Calculated properties

At the HISS level, defect-free O site near the all-amorphous interface of Al₂O₃ on InGa₃Zn₂O₈ (0.8 Å into the amorphous InGa3Zn2O8 from interface 2, total charge +1, reaction: O-H → H on another O, sought towards the channel's middle) (remark: one path at one site in one model; an end point may not be fully relaxed; a higher saddle may be missing; not checked against measurements) shows a back-reaction barrier, E_b,rev of 0.55 eV.

According to HISS, silicon dangling bond with two Si neighbors and one O neighbor, near the interface between Si(001) and HfSiO₄ (0.6 Å into the Si from interface 2, the lower (001) face of Si against HfSiO4, total charge 0, reaction: Si-H → bare Si + H in a nearby bond) (remark: one path at one site in one model; the products have a lower arrangement; the same calculation in HSE06 missed its lab check) has a back-reaction barrier, E_b,rev of 0.61 eV and a total-energy change from initial to final state of 2.40 eV.

According to r2SCAN+rVV10, a Si dangling bond (backed by three Si) near the interface of HfO2 on Si(001) (0.7 Å into the Si from interface 2, the lower (001) face of Si against HfO2, total charge 0, reaction: Si• + H2O → Si-OH + H) (remark: one path at one site in one model; the released atom ends up bonded, not free; an end point may not be fully relaxed; more than one step, with one saddle converged; the path dips below its end; not checked against measurements) has a back-reaction barrier, E_b,rev of 0.71 eV.

At the HISS level, a germanium dangling bond back-bonded to three germanium atoms near the interface of GeO₂ with Ge(001) (1.5 Å into the Ge from interface 2, total charge +1, reaction: Ge-H + H in a bond of the channel → bare Ge + H2) (remark: one path at one site in one model; not checked against measurements) shows a back-reaction barrier, E_b,rev of 0.76 eV.

According to r2SCAN+rVV10, the etch step (*Si)GeH3 + *Si-H → *Si + *Si + GeH4(g) (GeH4 leaving, with a neighbour's H; once the site has reacted with 2 H2) on Si₀.₅Ge₀.₅(100)(2×1) with two H per dimer (one on each atom) (reaction site: Ge, initial bonds to H: 1.53, 1.53 and 1.54 Å, to Si: 2.39 Å, bond broken: 2.39 Å, cell area: 1.22 nm²) (remark: this method missed its lab check on barriers; may include the relief of strain in an etched pit; one random arrangement of the alloy) has a reverse activation energy relative to the adsorbed products of 0.44 eV.

At the RPBE level, regular network Ga-O bond near the interface of a-In₃GaZn₂O₈ with an a-Al₂O₃ overlayer (0.4 Å into the amorphous Al2O3 from interface 1, total charge 0, reaction: Ga-O + H2O → Ga-OH + H-O) (remark: one path at one site in one model; may include a change elsewhere in the stack; the products have a lower arrangement; not checked against measurements) shows a back-reaction barrier, E_b,rev of 0.17 eV and a total-energy change from initial to final state of 0.85 eV.

According to RPBE//r2SCAN+rVV10, the reaction H* + H* → H2(g) (recombinative desorption) at two neighbouring top atoms (Si-H and Si-H) on H-covered 4H-SiC(0001) (0.98 nm² cell) (remark: r2SCAN+rVV10 missed its lab check on barriers; a spin crossing wasn't calculated; a structure isn't fully relaxed; its electronic state is in doubt) has a reverse activation energy from the adsorbed products of 0.09 eV.

According to RPBE//r2SCAN+rVV10, the ligand transfer O* + Hhfac → O-H* + hfac*, which hands hfac to a top Si atom (originally bonded to 4 O) on amorphous SiO₂ with 1.4 free OH groups per square nanometre (lateral cell area of 1.45 nm²) (remark: not checked against measurements; a higher saddle may lie on the way; one patch of a glass that a learned potential made; other bonds change too; the barrier may be largely the molecule's release from another site; the site is in a strained three-membered ring; the surface is metastable, as it has a lower form) has a transition-state energy relative to the final state, E_TS − E_FS of 1.16 eV.

At the RPBE level, a regular Si-O bond near the interface of amorphous SiO2 on amorphous InGaZnO4 (0.1 Å into the amorphous InGaZnO4 from interface 2, total charge 0, reaction: Si-O + H2O → Si-OH + H-O) (remark: one path at one site in one model; the products have a lower arrangement; not checked against measurements) shows a back-reaction barrier, E_b,rev of 0.75 eV and a total-energy change from initial to final state of 0.55 eV.

According to rev-vdW-DF2//r2SCAN+rVV10, the etch step *PtF3 + *F → PtF4(g) (the Pt is an adatom, and takes F from the terrace) on Pt(111) with 8.4 F per nm² on its terrace (1.07 nm² cell) (remark: not checked against measurements; a higher saddle may lie on the way) has a reverse activation energy from the adsorbed products of 0.72 eV.

At the HISS level, O vacancy near the amorphous Al₂O₃/amorphous InGaZn₄O₇ interface (1.4 Å into the amorphous InGaZn4O7 from interface 2, total charge 0, reaction: the O vacancy + H2 → 2 H on its cations) (remark: one path at one site in one model; not checked against measurements) shows a back-reaction barrier, E_b,rev of 1.50 eV.

According to HSE06-D3(BJ)//r2SCAN+rVV10, the etch step *HfF2 + HF(g) → *HfF2-F + H (on 1 O) (HF splitting its H-F bond; once the site has reacted with 2 HF) on HfO₂(001) (monoclinic phase, bare surface) (lateral cell area of 1.06 nm²) (remark: not checked against measurements; a barrierless path may exist; a higher saddle may lie on the way; a lower path may exist; the product is barely a minimum; the saddle covers only a later part of the step; the saddle covers only part of the step; the saddle may be that of another motion; the surface is metastable, as it has a lower form) has a transition-state energy relative to the final state, E_TS − E_FS of 0.00 eV.

According to r2SCAN+rVV10, the etch step (*Si)2(*SiCl)SiCl + NH3(g) → (*Si)2(*SiCl)Si(NH2) + HCl(g) (NH3 replacing Cl) on Si(100)-(2×1), with one Cl on each dimer atom (1.18 nm² cell) (remark: this method missed its lab check on barriers; a higher saddle may lie on the way; the saddle covers only a later part of the step; the saddle covers only part of the step) has a reverse activation energy relative to the adsorbed products of 0.19 eV.

According to RPBE//r2SCAN+rVV10, the reaction N-SiH2Cl* + N2H4 → N-SiH2(NHNH2)* + HCl (co-reactant's ligand exchange; following N-H* + SiH2Cl2 → N-SiH2Cl* + HCl; the grafted Si is bonded to one NH of the surface) on β-Si3N4(0001) with 6.0 NH2 and 6.0 NH per nm² (1.50 nm² cell) (remark: r2SCAN+rVV10 missed its lab check on barriers; other bonds change too) has a reverse activation energy from the adsorbed products of 0.60 eV and an overall barrier height, largest energy difference between any state and a later, higher one, counting desorption of 0.72 eV.

At the LC-ωPBE level, a threefold-coordinated In atom (two As neighbors, one O neighbor, one dangling bond) near the Al₂O₃/In-terminated InAs(001) interface (0.7 Å into the InAs from interface 2, the lower cation-terminated (001) face of InAs against Al2O3, total charge 0, reaction: In• + H2 → In-H + H) (remark: one path at one site in one model; the released atom ends up bonded, not free; not checked against measurements) shows a back-reaction barrier, E_b,rev of 0.11 eV.

At the DFT-HSE06 level, a Si dangling bond with two Ge back bonds and one O back bond near the interface between a HfO₂/SiO₂ stack and Si₀.₇₅Ge₀.₂₅(001) strained to the Si lattice constant (0.4 Å into the Si0.75Ge0.25 from interface 4, the lower (001) face of Si0.75Ge0.25 against SiO2, total charge 0, reaction: among the atoms of Si-H + HCl, a step that breaks Si-H, O-H and Hf-Cl and forms Si-Cl and H-H) (remark: one path at one site in one model; a more direct path may be much lower; the products have a lower arrangement; not checked against measurements) shows a back-reaction barrier, E_b,rev of 1.10 eV.

According to ωB97M-V//r2SCAN+rVV10, the reaction GaCl3(g) → GaCl2* + Cl* (dissociative adsorption; GaCl2 goes to the Ga atom and Cl to the As atom) at a threefold atom at the trench's edge and the dimer atom that it bears (bare Ga and bare As) on clean GaAs(001) β2(2×4) (2.55 nm² slab cell) (remark: r2SCAN+rVV10 missed its lab check on barriers; one fragment hasn't reached its own site; other bonds change too) has a reverse barrier height E_b,rev of 0.09 eV.

At the RPBE level, a Ga DB backed by three N atoms near the interface of SiO₂ with the polar faces of Al₀.₂₅Ga₀.₇₅N (0.6 Å into the Al0.25Ga0.75N from interface 1, the metal face, (0001), of Al0.25Ga0.75N against SiO2, total charge 0, reaction: Ga• + H2O → Ga-OH + H) (remark: one path at one site in one model; the released atom ends up bonded, not free; may include a change elsewhere in the stack; the products have a lower arrangement; not checked against measurements) shows a back-reaction barrier, E_b,rev of 0.04 eV.

According to r2SCAN+rVV10, the ligand transfer O* + CCl4 → O-CCl3* + Cl*, which hands Cl to a top Al atom (originally bonded to 3 O) on bare α-Al2O3(0001) (1.37 nm² cell) (remark: not checked against measurements; other bonds change too; the saddle may be that of another motion) has a transition-state energy relative to the final state, E_TS − E_FS of 2.61 eV.

According to DFT-r2SCAN, O vacancy near the amorphous HfO₂/amorphous In₃GaZn₂O₈ interface (0.0 Å into the amorphous HfO2 from interface 2, total charge 0, reaction: the O vacancy + H2 → 2 H on its cations) (remark: one path at one site in one model; may include a change elsewhere in the stack; an end point may not be fully relaxed; not checked against measurements) has a back-reaction barrier, E_b,rev of 0.67 eV.

According to DFT-r2SCAN, an O vacancy near the interface of amorphous HfO2 on amorphous InGaZnO4 (0.0 Å into the amorphous HfO2 from interface 1, total charge +2, reaction: H in the O vacancy + H on a nearby anion → the vacancy + H2) (remark: one path at one site in one model; may include a change elsewhere in the stack; the products have a lower arrangement; not checked against measurements) has a back-reaction barrier, E_b,rev of 0.63 eV and a total-energy change from initial to final state of 0.54 eV.

At the RPBE level, a Si dangling bond (backed by two Si and one O) near the interface of SiO2 on Si(001) (1.2 Å into the Si from interface 1, total charge 0, reaction: Si• + H2O → Si-OH + H) (remark: one path at one site in one model; the released atom ends up bonded, not free; an end point may not be fully relaxed; more than one step, with one saddle converged; not checked against measurements) shows a back-reaction barrier, E_b,rev of 1.18 eV.

At the HISS level, an O vacancy close to the o-Hf₀.₅Zr₀.₅O₂(100)/a-SiO₂ heterointerface (0.7 Å into the orthorhombic Hf0.5Zr0.5O2 from interface 1, total charge 0, reaction: the O vacancy + H2 → 2 H on its cations) (remark: one path at one site in one model; the H2 is bound to the site; a doubtful saddle; no saddle lies above both ends; more than one step, with one saddle converged; not checked against measurements) shows a back-reaction barrier, E_b,rev of 2.24 eV.

According to DFT-r2SCAN, O vacancy near the amorphous Al₂O₃/amorphous InGaZnO₄ interface (1.2 Å into the amorphous Al2O3 from interface 1, total charge +1, reaction: H in the O vacancy → the vacancy + H on a nearby anion) (remark: one path at one site in one model; the products have a lower arrangement; not checked against measurements) has a back-reaction barrier, E_b,rev of 0.81 eV.

According to DFT-HSE06, a Si dangling bond (backed by two Si and one Ge, a centre of the Pb family) near the interface of Si₀.₇₅Ge₀.₂₅(001)/SiO₂ interface with Si₀.₇₅Ge₀.₂₅ pseudomorphically strained to Si (0.9 Å into the Si0.75Ge0.25 from interface 1, total charge +1, reaction: Si-H + H in a bond of the channel → bare Si + H2) (remark: one path at one site in one model; this method missed its lab check) has a back-reaction barrier, E_b,rev of 0.61 eV.

According to HISS, a normally bonded O atom near the interface of amorphous Al₂O₃ on bixbyite In₂O₃(001) (0.0 Å into the amorphous Al2O3 from interface 2, total charge +1, reaction: O-H → H on another O, sought towards the channel's middle) (remark: one path at one site in one model; the products have a lower arrangement; not checked against measurements) has a back-reaction barrier, E_b,rev of 0.96 eV and a total-energy change from initial to final state of -0.81 eV.

According to DFT-HSE06, O vacancy near the amorphous HfO₂/amorphous SiO₂ interface (2.0 Å into the amorphous HfO2 from interface 1, total charge +1, reaction: H in the O vacancy → the vacancy + H on a nearby anion) (remark: one path at one site in one model; the products have a lower arrangement; not checked against measurements) has a back-reaction barrier, E_b,rev of 0.41 eV and a total-energy change from initial to final state of 2.45 eV.

At the HSE06-D3(BJ)//r2SCAN+rVV10 level, the etch step *Zn + *OH + HF(g) → *Zn-F + H2O(g) (HF turning OH into H2O, with its F going to Zn; once the site has reacted with 1 HF) on adsorbate-free amorphous InGaZnO₄ (lateral cell area of 1.16 nm²) (remark: not checked against measurements; a barrierless path may exist; one patch of a glass that a learned potential made; other bonds change too; the saddle may be that of another motion) shows a reverse activation energy from the adsorbed products of 1.22 eV and a maximum energy climb along the path through desorption, from any state to a later one of 1.67 eV.

At the RPBE//r2SCAN+rVV10 level, the etch step (*Ge)GeF3 + H2O(g) → *GeH + GeF3(OH)(g) (H2O breaking the last Ge-Ge back bond; once the site has reacted with 2 HF) on H-terminated Ge(100)-(2×1) (one H per dimer atom) (periodic slab with a lateral area of 1.28 nm²) (remark: r2SCAN+rVV10 missed its lab check on barriers; may include the relief of strain in an etched pit) shows a reverse activation energy relative to the adsorbed products of 2.03 eV.

According to DFT-HSE06, an O vacancy near the amorphous Al₂O₃/β-Ga₂O₃(2̄01) interface (1.1 Å into the amorphous Al2O3 from interface 1, total charge +1, reaction: H in the O vacancy → the vacancy + H on a nearby anion) (remark: one path at one site in one model; the products have a lower arrangement; not checked against measurements) has a back-reaction barrier, E_b,rev of 0.08 eV and a total-energy change from initial to final state of 2.03 eV.

According to HISS, an N vacancy near the interface of Si3N4 on the polar faces of Al0.25Ga0.75N (1.4 Å into the Al0.25Ga0.75N from interface 1, the metal face, (0001), of Al0.25Ga0.75N against Si3N4, total charge +2, reaction: H in the N vacancy → the vacancy + H on a nearby anion) (remark: one path at one site in one model; the products have a lower arrangement; not checked against measurements) has a back-reaction barrier, E_b,rev of 1.39 eV and a total-energy change from initial to final state of 1.22 eV.

At the RPBE//r2SCAN+rVV10 level, the etch step *NiCl + *Cl → NiCl2(g) (the Ni is an adatom, and takes Cl from the terrace) on NiAl(110) with 1.1 Cl per nm² on its terrace (0.92 nm² cell) (remark: not checked against measurements; a structure isn't fully relaxed; the saddle may be that of another motion) shows a reverse activation energy from the adsorbed products of 0.14 eV.